## non-crystalline In–Ga–Zn oxide with [In]:[Ga]:[Zn] = 3:2:1, O atom (bonded to 3 In; 1.79 Å from the defect) at interstitial H (charge +1; as a hydroxyl; nearest metals In at 2.5 Å, In at 2.7 Å, In at 2.7 Å, In at 2.9 Å and Ga at 2.9 Å)
HSE06 on r2SCAN geometries results
remark: such values missed their lab check; a learned potential made the glass
¹⁷O C_Q: 5.03 MHz

## Au adatom on free-standing 1L 1H-MoTe2 with one top-face Te atom exchanged for O
HSE06+rVV10 on r2SCAN+rVV10 geometries results
remark: the same calculation in r2SCAN+rVV10 missed its lab check; a site away from the opening is lower
E_b at the lowest-energy site, relative to the free atom (positive = bound): 1.23 eV
lowest-energy-site energy with respect to an adatom on the pristine monolayer: 0.02 eV

## substitutional Si at the Ru site of the Σ5 (210)[001] symmetric tilt grain boundary in CsCl-type RuAl, solute swapped for a Ru atom 2.8 Å from the plane of the boundary, one per 1.19 nm² of boundary area
DFT (r2SCAN) results
remark: not checked against measurements
energy change on moving the solute from a substitutional site in bulk RuAl to the segregation site: -0.58 eV

## SiBr2 adsorbed on the Si-terminated (10-11) surface of hexagonal MoSi2
RPBE//rev-vdW-DF2 results
remark: the same calculation in rev-vdW-DF2 missed its lab check on binding energies; some starts fell apart, so it may be short-lived
ΔG of adsorption at 200 °C and a pressure of 10 Pa, harmonic adsorbate model: -0.23 eV
ΔG of adsorption at 300 °C and a pressure of 10 Pa, harmonic adsorbate model: 0.04 eV
ΔG of adsorption at 400 °C and a pressure of 10 Pa, harmonic adsorbate model: 0.30 eV

## polar Pca2₁ phase of ZrO2 with 3.12 cat.% Gd and F on 1.56% of anion sites, stress-free, Zr31GdO63F SQS supercell, one configuration
r2SCAN+rVV10 results
one third of the trace of the static dielectric tensor at fixed strain: 24.9
static dielectric constant along the long a axis at fixed strain: 21.2
constant-strain static dielectric constant, b-axis component: 26.6
static dielectric constant parallel to the polarization axis c at constant strain: 26.8

## amorphous InGaZnO4 cooled from the melt at 3 K/ps, Zn atom (bonded to 4 O at 1.94 to 1.99 Å), undefected host, quenched structure no. 2
LAK on r2SCAN geometries results
remark: such values missed their lab check; a learned potential made the glass
⁶⁷Zn NQCC (C_Q): 20.6 MHz

## the gas-phase reaction SnMe2(OH)2 → SnMe2(OH) + OH
ωB97M-V//PBE0-D3(BJ) results
remark: not checked against measurements
bond dissociation enthalpy at 298 K: 396.4 kJ mol⁻¹
ΔG_r at 298 K and 1 bar: 350 kJ mol⁻¹
ΔG_r at 500 K and 1 bar: 317 kJ mol⁻¹
ΔG_r at 700 K and 1 bar: 285 kJ mol⁻¹

## Si(100)-(2×1) with 0.5 ML OH and 0.5 ML H (one of each on every dimer, OH all on one side of the row), band of the O-H stretch of OH bonded to Si (4 modes per cell), simulation cell of 1.2 nm²
rev-vdW-DF2 results
ω_harm (intensity-weighted mean): 3650 cm⁻¹